Calculated properties

bare Cu(111), H2 adsorbed on a full inhibitor layer of isopropanol (bound by iPrOH → C3H7O* + ½ H2; 3.4 per nm²), 1.48 nm² cell
functional: rev-vdW-DF2//r2SCAN+rVV10
remark: r2SCAN+rVV10 missed its lab check on layers' densities and losses
non-dissociative adsorption energy (negative if bound): -0.06 eV

OH-covered wurtzite CoO(0001) (5.7 bridging OH/nm²) as a model for the native oxide on Co, reaction O-H* + Hf(NMe2)4 → O-Hf(NMe2)3* + HNMe2 (Hf(NMe2)4 = tetrakis(dimethylamido)hafnium) at a full inhibitor layer of (dimethylamino)trimethylsilane (bound by SiMe3(NMe2) + H* → SiC3H9* + C2H7N; 2.8 per nm²), less one molecule per cell,, 1.40 nm² cell, gas at 10 Pa
functional: transition-state theory on HSE06-D3(BJ)//r2SCAN+rVV10
remark: not checked against measurements; with estimated vibrations
log10 of the net rate per site in s⁻¹ at 150 °C, ignoring competing reactions: -0.4
log10 of the net rate per site in s⁻¹ at 250 °C, ignoring competing reactions: -1.8
log10 of the net rate per site in s⁻¹ at 350 °C, ignoring competing reactions: -2.6

amorphous Al2O3 with 7.2 OH per nm², reaction O-H* + WF6 → O-WF5* + HF at a full inhibitor layer of (dimethylamino)trimethylsilane (bound by SiMe3(NMe2) + H* → SiC3H9* + C2H7N; 2.7 per nm²), 1.11 nm² cell, gas at 10 Pa
functional: transition-state theory on r2SCAN+rVV10
remark: not checked against measurements; one patch of a glass that a learned potential made; the slab has a lower form; with estimated vibrations
log10 of the first-order pre-exponential factor for reaction of the adsorbed species in s⁻¹ at 400 °C: 11.0
log10 of the surface reaction rate constant relative to the adsorbed state, k in s⁻¹, T = 400 °C: 1.1

amorphous SiO2 with 4.1 OH per nm², carrying the product of O-H* + Ru(acac)2(CO)2 → O-Ru(acac)(CO)2* + Hacac, reaction Ru(acac)(CO)2* + H2 → RuH(CO)2* + Hacac, 1.45 nm² cell
functional: r2SCAN+rVV10
remark: not checked against measurements; one patch of a glass that a learned potential made; the precursor's own reaction is doubtful; the slab has a lower form
surface reaction barrier starting from the adsorbed state: 0.85 eV
apparent activation energy relative to the separated reactants: 0.06 eV
reaction energy from the separated reactants to the adsorbed products: -0.96 eV
ΔE_rxn (separated reactants → separated products): 0.61 eV
ΔEr for non-interacting reactants going to non-interacting products, with the surface annealed: 0.45 eV
product desorption energy: 1.58 eV

NH2/NH-terminated amorphous Si3N4 (4.3 NH2/nm², 4.3 NH/nm²), Si(NCO)4 adsorbed, 1.16 nm² cell
functional: r2SCAN+rVV10
remark: one patch of a glass that a learned potential made; the slab has a lower form
Δμ per cell on adsorption (positive for positive end outward): -0.35 e Å
zero-point vibrational energy correction to E_ads: 0.03 eV
entropy change upon adsorption within the harmonic approximation, T = 250 °C, p = 1 bar: -219 J/(mol K)

clean Pt(111), MoO2Cl2 adsorbed on a full inhibitor layer of butylphosphonic acid (bound by BuPO3H2 → PC4H10O3* + ½ H2; 4.8 per nm²), less one molecule per cell,, 1.67 nm² cell, gas at 10 Pa
functional: transition-state theory on optB88-vdW//r2SCAN+rVV10
remark: not checked against measurements; the reference layer relaxed to a lower form; with estimated vibrations
log10(equilibrium coverage) of the molecularly adsorbed species at 400 °C, as a fraction of sites and with reactions neglected: -0.3

(2×1)-reconstructed Si0.5Ge0.5(100) with each dimer atom capped by one H, reaction Si-H* + PH2(tBu) → Si-PH(tBu)* + H2 (PH2(tBu) = (tert-butyl)phosphine), 1.22 nm² cell
functional: optB88-vdW//r2SCAN+rVV10
remark: r2SCAN+rVV10 missed its lab check on barriers; one random arrangement of the alloy
surface reaction barrier starting from the adsorbed state: 1.86 eV
apparent activation energy relative to the separated reactants: 1.39 eV

bare Ru(0001) versus 4H-SiC(0001), with one H on each top Si atom, initial uptake of (1-ethyl-1,4-cyclohexadiene)(ethylbenzene)ruthenium with no inhibitor, precursor at 10 Pa
functional: transition-state theory on rev-vdW-DF2//r2SCAN+rVV10 (no better than guessing on published processes)
remark: this method missed its lab check on sticking probabilities; first steps on ideal surfaces, not a film's selectivity; this approach missed its lab check on selectivity; uptake on H-terminated SiC may be too low; uptake on Ru(0001) may be too high
log10 uptake-rate selectivity of Ru(0001) over H-terminated SiC at 150 °C: 18.1
log10 uptake-rate selectivity of Ru(0001) over H-terminated SiC at 250 °C: 15.4
log10 uptake-rate selectivity of Ru(0001) over H-terminated SiC at 350 °C: 13.6

clean W(110), reaction HfCp2Cl2 → C10H9Cl2Hf* + H* (by C-H scission; HfCp2Cl2 = dichlorobis(cyclopentadienyl)hafnium) at a full inhibitor layer of butanethiol (bound by BuSH → C4H9S* + ½ H2; 6.1 per nm²), 1.48 nm² cell
functional: optB88-vdW//r2SCAN+rVV10
remark: not checked against measurements; from a constrained structure, not a true saddle; the inhibitors move aside, over an unknown barrier
apparent activation energy relative to the separated reactants: 6.86 eV
surface reaction barrier starting from the adsorbed state: 7.38 eV
inhibitor-induced shift in transition-state energy (inhibited minus uninhibited surface, each at its best site): 8.40 eV

(0001)-oriented hexagonal La2O3 with a hydroxyl-terminated surface carrying 10.0 OH sites per nm², reaction Ru(tmm)(CO)3 → RuC7H6O3* (in which the surface's O-H bond parts; Ru(tmm)(CO)3 = tricarbonyl(trimethylenemethane)ruthenium) at a full inhibitor layer of aniline (bound by aniline + OH* → C6H6N* + H2O; 3.3 per nm²), 1.20 nm² cell, gas at 10 Pa
functional: transition-state theory on optB88-vdW//r2SCAN+rVV10
remark: not checked against measurements; the inhibitors move aside, over an unknown barrier; the slab has a lower form; the surface has many forms, and lower ones may exist; with estimated vibrations
Arrhenius activation energy for reaction from the adsorbed state (250 °C): 1.84 eV
log10 of the surface reaction rate constant relative to the adsorbed state, k in s⁻¹, T = 250 °C: -5.4
log10 of the reactive uptake coefficient at 250 °C: -15.2

clean Ir(111), reaction Hf(NMe2)4 → Hf(NMe2)3* + NMe2* (Hf(NMe2)4 = tetrakis(dimethylamido)hafnium), 1.02 nm² cell
functional: r2SCAN+rVV10
remark: this method missed its lab check on barriers; crowded by its periodic images; the saddle may be that of another motion
surface reaction barrier starting from the adsorbed state: 0.81 eV
apparent activation energy relative to the separated reactants: -3.30 eV

clean TiN(100) surface, tricarbonyl(trimethylenemethane)ruthenium adsorbed on a full inhibitor layer of diethyl sulfide (bound by Et2S → C2H5S* + C2H5*; 2.2 per nm²), 1.78 nm² cell
functional: rev-vdW-DF2//r2SCAN+rVV10
remark: not checked against measurements; its electronic state is in doubt
non-dissociative adsorption energy (negative if bound): -0.78 eV

clean Mo(110), reaction Si(OH)(OtBu)3 → Si(OtBu)3* + OH* (Si(OH)(OtBu)3 = tris(tert-butoxy)(hydroxy)silane) at a full inhibitor layer of aniline (bound by aniline → C6H6N* + ½ H2; 2.6 per nm²), 1.54 nm² cell
functional: optB88-vdW//r2SCAN+rVV10
remark: not checked against measurements; a product has no bond to the surface, and might desorb; other bonds change too; the inhibitors move aside, over an unknown barrier
reaction energy from the separated reactants to the adsorbed products: 0.47 eV

clean Ru(0001), reaction HfCl4 → HfCl4* (between the inhibitors) at a full inhibitor layer of pivalic acid (bound by tBuCOOH → C5H9O2* + ½ H2; 3.8 per nm²), less one molecule per cell,, 1.57 nm² cell, gas at 10 Pa
functional: transition-state theory on r2SCAN+rVV10
remark: not checked against measurements; from a constrained structure, not a true saddle; other bonds change too; the inhibitors move aside, over an unknown barrier; the top may be a constrained point on the way into the layer; with estimated vibrations
log10 of the net rate per site in s⁻¹ at 250 °C, ignoring competing reactions: -0.5
log10 of the net rate per site in s⁻¹ at 350 °C, ignoring competing reactions: -0.4

OH-terminated disordered RuO2 layer on Ru(0001) at 3.8 OH/nm², modelling native ruthenium oxide, reaction Ru(tmm)(CO)3 → Ru(tmm)(CO)2* + CO (Ru(tmm)(CO)3 = tricarbonyl(trimethylenemethane)ruthenium) at a full inhibitor layer of butylphosphonic acid (bound by BuPO3H2 + OH* → PC4H10O3* + H2O; 3.8 per nm²), less one molecule per cell,, 1.57 nm² cell
functional: rev-vdW-DF2//r2SCAN+rVV10
remark: not checked against measurements; from a constrained structure, not a true saddle; its electronic state is in doubt; one patch of a glass that a learned potential made; the reference layer relaxed to a lower form
apparent activation energy relative to the separated reactants: 3.45 eV
surface reaction barrier starting from the adsorbed state: 3.96 eV
inhibitor-induced shift in transition-state energy (inhibited minus uninhibited surface, each at its best site): 2.86 eV

a-HfO2 (6.7 OH/nm²) bearing O-Ru(EtCp)* formed by O-H* + Ru(EtCp)(dmpd) → O-Ru(EtCp)* + Hdmpd, reaction Ru(EtCp)* + H2 → RuH* + EtCpH, 1.19 nm² cell
functional: r2SCAN+rVV10
remark: not checked against measurements; one patch of a glass that a learned potential made; the reference surface relaxed to a lower form
ΔE_rxn (separated reactants → separated products): 3.01 eV
ΔEr for non-interacting reactants going to non-interacting products, with the surface annealed: 2.57 eV

a-WO3 with 4.1 OH/nm² (W native oxide model), HfCl4 adsorbed on a full inhibitor layer of butylphosphonic acid (bound by BuPO3H2 + OH* → PC4H10O3* + H2O; 1.4 per nm²), 1.46 nm² cell
functional: optB88-vdW//r2SCAN+rVV10
remark: not checked against measurements; one patch of a glass that a learned potential made; the adsorbed precursor has a lower state, perhaps behind a barrier
non-dissociative adsorption energy (negative if bound): -1.23 eV

4H-SiC(0001), with one OH on each top Si atom, reaction O-H* + Ru(PhEt)(Et-chd) → O-Ru(Et-chd)(PhEt·H)* (Ru(PhEt)(Et-chd) = (1-ethyl-1,4-cyclohexadiene)(ethylbenzene)ruthenium), 0.98 nm² cell, gas at 10 Pa
functional: transition-state theory on optB88-vdW//r2SCAN+rVV10
remark: r2SCAN+rVV10 missed its lab check on sticking probabilities; a lower path may exist; crowded by its periodic images; on the hexagonally stacked one of this polytype's two terraces; with estimated vibrations
log10 of the surface reaction rate constant relative to the adsorbed state, k in s⁻¹, T = 250 °C: -8.2

θ-TaN(0001) terminated by a full layer of NH at the next N sites, reaction Mo(CO)6 → Mo(CO)5* + CO, 0.89 nm² cell, gas at 10 Pa
functional: transition-state theory on optB88-vdW//r2SCAN+rVV10
remark: not checked against measurements; a product has no bond to the surface, and might desorb; a structure isn't fully relaxed; its electronic state is in doubt
activation energy from the local Arrhenius slope for gaseous product desorption at 250 °C: 0.18 eV
log10 of the desorption rate constant of the gaseous product in s⁻¹ at 250 °C: 12.2

clean Ta(110), reaction HfCl4 → HfCl3* + Cl* at a full inhibitor layer of aniline (bound by aniline → C6H6N* + ½ H2; 2.4 per nm²), 1.23 nm² cell
functional: r2SCAN+rVV10
remark: not checked against measurements
reaction energy from the separated reactants to the adsorbed products: -0.99 eV

bare NiAl(110) against amorphous SiO2 terminated by 4.1 OH per nm², initial uptake of tricarbonyl(trimethylenemethane)ruthenium with no inhibitor, precursor at 10 Pa
functional: transition-state theory on rev-vdW-DF2//r2SCAN+rVV10 (no better than guessing on published processes)
remark: this method missed its lab check on sticking probabilities; first steps on ideal surfaces, not a film's selectivity; one patch of a glass that a learned potential made; the limits are for a further step that takes 1 s or no time; the reference surface relaxed to a lower form; the slab has a lower form; this approach missed its lab check on selectivity; uptake on NiAl(110) may be too high
lower-bound estimate of the decadic logarithm of the uptake-rate ratio of NiAl(110) to SiO2 at 250 °C: 6.9
lower-bound estimate of the decadic logarithm of the uptake-rate ratio of NiAl(110) to SiO2 at 350 °C: 5.7
log10 of the NiAl(110)/SiO2 uptake rate ratio, upper limit, at 250 °C: 10.3
log10 of the NiAl(110)/SiO2 uptake rate ratio, upper limit, at 350 °C: 11.5

hydroxylated monoclinic ZrO2 (-111) surface with a bridging OH density of 4.5 nm⁻², reaction [C2H5O]* + MoCl5 → Cl* + [C2H5O]MoCl4 at a full inhibitor layer of ethanol (bound by EtOH + OH* → C2H5O* + H2O; 4.5 per nm²), 1.33 nm² cell, gas at 10 Pa
functional: transition-state theory on HSE06-D3(BJ)//r2SCAN+rVV10
remark: not checked against measurements; from a constrained structure, not a true saddle; the top may be a constrained point on the way into the layer; with estimated vibrations
Arrhenius activation energy for reaction from the adsorbed state (400 °C): 0.18 eV
log10 of the surface reaction rate constant relative to the adsorbed state, k in s⁻¹, T = 400 °C: 10.7
log10 of the reactive uptake coefficient at 400 °C: -1.0

clean (001) surface of C54-type TiSi2, reaction HfCp(OMe)3 → C8H13HfO3* + H* (by C-H scission; HfCp(OMe)3 = (cyclopentadienyl)trimethoxohafnium), 1.57 nm² cell, gas at 10 Pa
functional: transition-state theory on optB88-vdW//r2SCAN+rVV10
remark: r2SCAN+rVV10 missed its lab check on sticking probabilities; assumes that the H is carried off; other bonds change too; the slab has a lower form
log10 of the net rate per site in s⁻¹ at 150 °C, ignoring competing reactions: 3.3
log10 of the net rate per site in s⁻¹ at 250 °C, ignoring competing reactions: 4.1
log10 of the net rate per site in s⁻¹ at 350 °C, ignoring competing reactions: 4.1
log10 of the net rate per site in s⁻¹ at 450 °C, ignoring competing reactions: 4.0